cleavage of the RuI–CO bond in gas-phase RuI(CO); PBE0-D3(BJ)//ωB97X-D3(BJ) (remark: not checked against measurements; a ground state's spin is unsure); bond dissociation energy at 0 K: 2.05 eV
isolated neutral Si–Ti diatomic system, spin-polarized (unrestricted), lowest state found; scalar-relativistic r²SCAN; 2M_S at R = 1.2 Å: 2; 2M_S at R = 1.3 Å: 2; 2M_S at R = 1.4 Å: 2; 2M_S at R = 1.5 Å: 2; 2M_S at R = 1.6 Å: 2; 2M_S at R = 1.8 Å: 2
a vacancy of S beside a vacancy of S across the layer in free-standing monolayer 2H-MoS2; r²SCAN+rVV10 (remark: such values missed their lab check); ε(+/0) − E_v: -0.32 eV; E_c − ε(+/0): 2.09 eV; position of the +1/0 defect transition level relative to E_vac: -6.48 eV; ε(0/−) − E_v: 1.51 eV; E_c − ε(0/−): 0.25 eV; position of the 0/-1 defect transition level relative to E_vac: -4.65 eV
α-quartz silicon dioxide (P3221, trigonal), C dopant on a Si site (C_{Si}), total magnetic moment 1 μB for q = -1 and 0 μB for q = -2; HISS (remark: it has rearranged away from the named sites; one charge is never the lowest (negative U); the same atoms are lower as another defect; such barriers missed their lab check, and real ones can be far lower); classical e⁻ capture barrier (CCD curve crossing, q_initial = -1): 0.25 eV; Marcus-theory energy barrier to electron capture, initial charge -1: 0.23 eV
•Si≡O_3 centre near the Si(110)/SiO2 interface (model 2), a-SiO2 side of interface 1, d = 3.5 Å; HSE06 hybrid DFT (remark: one site in one model; not converged with the cell's size; this method missed its lab check); U_eff (q = 0): 1.27 eV
amorphous multicomponent oxide with In, Ga and Zn cations in a mole ratio of 2:1:1, O atom (bonded to 1 In, 1 Ga and 2 Zn; 3.00 Å from the defect) at an O vacancy (charge 0; the missing O was bonded to 1 Ga and 2 Zn; nearest metals Ga at 1.6 Å, Zn at 1.6 Å, Zn at 2.8 Å, Zn at 3.0 Å and Zn at 3.3 Å); LAK on r²SCAN geometries (remark: such values missed their lab check; a learned potential made the glass); C_Q (e²qQ/h) of ¹⁷O: 1.80 MHz
a-Si3N4 slab terminated by NH2 (4.3 nm⁻²) and NH (4.3 nm⁻²), reaction N-H* + Si(nBu)(OH)3 → N-Si(nBu)(OH)2* + H2O (Si(nBu)(OH)3 = butyltrihydroxysilane), in-plane cell area 1.16 nm², pressure of the gas 10 Pa; transition-state theory on r²SCAN+rVV10 (remark: this method missed its lab check on sticking probabilities; its edge-sharing tetrahedra may be unusually reactive; one patch of a glass that a learned potential made; the slab has a lower form; with estimated vibrations); log10(r_net / s⁻¹) per site at 150 °C, competing reactions neglected: -6.4; log10(r_net / s⁻¹) per site at 250 °C, competing reactions neglected: -5.6; log10(r_net / s⁻¹) per site at 350 °C, competing reactions neglected: -5.3; log10(r_net / s⁻¹) per site at 450 °C, competing reactions neglected: -5.1
SiH(CH3)3(ads) → Si(CH3)3(ads) + H(ads) on the Ru(0001) surface; harmonic transition-state theory on rev-vdW-DF2 (remark: this method missed its lab check on barriers; it probably has a faster way to split; the saddle is mainly another motion than the bond's breaking); log₁₀ of the forward rate constant k_f (s⁻¹) at 200 °C: 11.4; log₁₀ of the forward rate constant k_f (s⁻¹) at 300 °C: 11.7; log₁₀ of the forward rate constant k_f (s⁻¹) at 400 °C: 11.9; log10 of the backward rate constant in site⁻¹ s⁻¹ at 300 °C and unit coverages: 0.8; log10 of the reaction probability per incident gas molecule at 300 °C: -0.4
the gas-phase ion-pair formation e⁻ + TaO(OH) → Ta(OH)⁺ + O⁻ + e⁻; CCSD(T)//ωB97X-D3(BJ) (remark: not checked against measurements; a ground state's spin is unsure); thermochemical threshold E_th(0 K): 13.74 eV
bare Cu(111), reaction C2H3O2* + H2 → AcOH + H* at a full inhibitor layer of acetic acid (bound by AcOH → C2H3O2* + ½ H2; 6.7 per nm²), 1.48 nm² cell; optB88-vdW//r²SCAN+rVV10 (remark: r2SCAN+rVV10 missed its lab check on layers' densities and losses); annealed-surface reaction energy, separated reactants to separated products: 0.72 eV
gaseous Ir(CH3O)F5; ωB97M-V//ωB97X-D3(BJ) (remark: the doublet is spin-contaminated, so the true gap may be twice this; strong spin-orbit coupling is left out); energy of the doublet relative to the quartet: 34.4 kJ/mol
gas-phase reaction [RhCl(PF3)2]2 → 2 RhCl(PF3)2; a collision-limit estimate on ωB97M-V//PBE0-D3(BJ) (remark: not checked against measurements); maximum possible log10 k∞ at 200 °C, k∞ in s⁻¹: -5.0; maximum possible log10 k∞ at 300 °C, k∞ in s⁻¹: -0.4; maximum possible log10 k∞ at 400 °C, k∞ in s⁻¹: 2.8
the gas-phase ligand exchange MoO2Cl2 + SiH2I2 → MoO2ClI + SiH2ClI; transition-state theory with Eckart tunneling on ωB97M-V//ωB97X-D3(BJ) (remark: not checked against measurements); log10 k_HPL at 100 °C (k in cm³/molecule/s): -28.9; log10 k_HPL at 200 °C (k in cm³/molecule/s): -26.0; log10 k_HPL at 300 °C (k in cm³/molecule/s): -24.1; log10 k_HPL at 400 °C (k in cm³/molecule/s): -22.8
aluminum replacing one silicon atom in the outermost layer of the (210) surface of TiSi terminated by silicon and titanium, axes b < c < a; BEEF-vdW on rescaled rev-vdW-DF2 geometries (remark: the same calculation in rev-vdW-DF2 missed its lab check on pure metals); energy to replace one silicon atom with aluminum using the elemental solids as reservoirs: 1.06 eV; E_seg (vs. equivalent site 5.0 Å deep, negative when this site is preferred): 0.14 eV
W2 cluster on H-terminated Si(111) (one H per top Si atom), lowest-energy isomer located, incl. any surface reaction; DFT (PBEsol) (remark: the same calculation in r2SCAN+rVV10 missed its lab check; it reacts with the surface, and a lower structure may well be missing); energy gain per atom on clustering of isolated adatoms (positive if clustering is favourable): -0.20 eV; E/atom above the bulk metal: 3.25 eV; per-atom atomization energy of the supported cluster, to free atoms and the bare surface: 5.90 eV
RhH(PF3)4 adsorbed on Al/Rh-terminated RhAl(110); rev-vdW-DF2 (remark: this method missed its lab check); adsorption energy E_ads (negative = bound): -0.58 eV; formation energy (reference phases: Rh(s), HF(g), PH3(g), H2(g)): -8.07 eV
O-atom loss on electron ionization of gaseous IrO3 (products: IrO2⁺ + O + 2 e⁻); PBE0-D3(BJ)//ωB97X-D3(BJ) (remark: not checked against measurements; the double hybrid and the other functionals disagree); thermochemical threshold E_th(0 K): 14.96 eV
CF3_ads on iridium (211); rev-vdW-DF2 (remark: this method missed its lab check); formation energy (gas-phase references: HF, CH4, H2): 1.73 eV
isolated neutral S–Xe diatomic system, lowest-energy state found, zero impact parameter, as a function of c.m. collision energy; scalar-relativistic ωB97M-V (remark: not checked against measurements); minimum interatomic separation R_min in a collision at 1 eV: 2.146 angstrom; minimum interatomic separation R_min in a collision at 3 eV: 1.934 angstrom; minimum interatomic separation R_min in a collision at 10 eV: 1.686 angstrom; minimum interatomic separation R_min in a collision at 30 eV: 1.438 angstrom; minimum interatomic separation R_min in a collision at 100 eV: 1.136 angstrom; minimum interatomic separation R_min in a collision at 300 eV: 0.844 angstrom
zinc-blende GeSi (F-43m), F on Ge's site; r²SCAN with HSE06 band edges; E_ZPL (hole capture, initial charge -1): 0.59 eV
formation of NiH(SiH3)(PF3)3 from Ni(PF3)3 and SiH4 by gas-phase oxidative addition; transition-state theory with Eckart tunneling on r²SCAN-D4//ωB97X-D3(BJ) (remark: the same calculation in ωB97M-V missed its lab check on rates; part of the path wasn't followed, so the barrier may be higher; needs a change of spin, so may be far slower; may be far slower at low pressure; a path in another spin may be far faster); log10 of the high-pressure-limit rate constant (cm³ molecule⁻¹ s⁻¹) for the triplet pathway at 100 °C: -35.0; log10 of the high-pressure-limit rate constant (cm³ molecule⁻¹ s⁻¹) for the triplet pathway at 200 °C: -30.1; log10 of the high-pressure-limit rate constant (cm³ molecule⁻¹ s⁻¹) for the triplet pathway at 300 °C: -27.0; log10 of the high-pressure-limit rate constant (cm³ molecule⁻¹ s⁻¹) for the triplet pathway at 400 °C: -24.7
amorphous HfO2 with 6.7 OH per 100 Å² of surface, reaction O-H* + MoOF4 → O-MoOF3* + HF, in-plane cell area 1.19 nm², pressure of the gas 10 Pa; transition-state theory on optB88-vdW//r²SCAN+rVV10 (remark: r2SCAN+rVV10 missed its lab check on sticking probabilities; includes a rearrangement of the surface; one patch of a glass that a learned potential made; the adsorbed molecule has a nearly broken bond; the products lie above the transition state; the saddle covers only part of the step); Arrhenius activation energy for reaction from the adsorbed state (250 °C): 0.77 eV; log10 of the forward rate constant from the adsorbed state (s⁻¹) at 250 °C: 5.5
bilayer of MoSSe (S-Mo-Se from the bottom) on WSe2 sliding from AbA BcB to AbA CaC stacking, stacking listed bottom to top, anions in uppercase, layers strained to a common in-plane lattice constant; rev-vdW-DF2 (remark: not checked against measurements); unit-cell parameter: 3.263 angstrom; change in the electrostatic potential discontinuity, top-side minus bottom-side vacuum: 131.3 mV; switchable 2D sheet polarization (half the size of the change in dipole per area normal to the plane): 0.581 pC/m
CH2CCHCCH2(ads) on NiSi(111) with Ni/Si termination; RPBE//rev-vdW-DF2 (remark: the same calculation in rev-vdW-DF2 missed its lab check); E_f (vs. CH4(g), H2(g)): 6.19 eV